First-principles data

When CuNa3O3 (No. 136) (ε_biax = +1.5% in the (110) plane, all other strains zero) is calculated with SevenNet-0 (machine-learned potential), the strain energy per atom is 2.284 meV/atom and the half-trace of the in-plane stress tensor (compression negative) is 1.706 GPa.
When AlAuCdSc (No. 216) is calculated with PET-OMat-S (machine-learned potential), the bulk modulus B0 is 86 GPa.
We ran PBEsol on PbAl2ZrO6 (P4/mmm) (at 16 GPa) and found that its volumetric change is -6.422 %.
We ran HSE06@PBE on AlGaInN3 (No. 36) (P = 5 GPa) and found that its calculated minimum direct band gap is 2.740 eV.
When unstrained Sc2O3 (bixbyite, Ia-3) is measured, the band gap is 6.3 eV. When scandium oxide (No. 160) (uniaxial strain ∥ [11-20]: -1.2%) is calculated with WC, the calculated minimum direct band gap is 3.563 eV.
We ran HSE06@PBE on O9Pb2SrZr3 (No. 38) and found that its calculated Eg is 4.49 eV.
We ran PBEsol on ordered Cd0.5Hg0.5S0.5Se0.5 (No. 160) (P = 2 GPa) and found that its volumetric change is -3.236 %.
We ran r2SCAN on calcium zirconate (No. 8) (ε_biax = -2.4% in the (010) plane, all other strains zero) and found that its half-trace of the in-plane stress tensor (compression negative) is -8.135 GPa.
When CdMgS6Zn4 (No. 160) (-1% biaxial strain parallel to (11-20)) is calculated with MACE-MPA-0 (machine-learned potential), the strain energy per atom is 1.472 meV/atom and the half-trace of the in-plane stress tensor (compression negative) is -1.083 GPa.
When ordered Mg0.5Zn0.5WO4 (No. 3) is calculated with PBE, the me* is 1.73 m_0.
When Ca2NaNb3O10 (No. 123) is calculated with PBE, the ΔHf is -2.70 eV atom⁻¹.
When Ga4O3 (No. 11) is calculated with LDA, the electronic DOS in a window of about ±0.4 eV centered on the Fermi energy is 0.126 states/eV per atom.